With PBEsol ΔSCF on r²SCAN geometries, we obtain for Fe at the B position (FeB) in zinc-blende boron nitride (charge +1, atom: B with 4 N at 1.54 to 1.57 Å, 2.6 Å from the defect) (remark: such values missed their lab check, which had only other elements) a B 1s core-level shift relative to the perfect crystal of 0.63 eV.